Q: What does r²SCAN give for a (010)-oriented ordered Sr0.5Ca0.5GeO3 surface (Pmn2_1, no. 31)?
A: The surface energy γ is 1.28 J/m^2.

Task: estimate the r2SCAN+rVV10 result for Mn2Te2Se (Cmcm).
Answer: cell volume per atom 24.5 Å3/atom

Q: What does r²SCAN give for CsMnIrH6 (P312, no. 149)?
A: The computed minimum vertical gap between the valence and conduction bands is 2.33 eV.

Task: estimate the r2SCAN+rVV10 result for GeWO5 (P2_12_12_1, no. 19).
Answer: magnetization M 0.00 μB/atom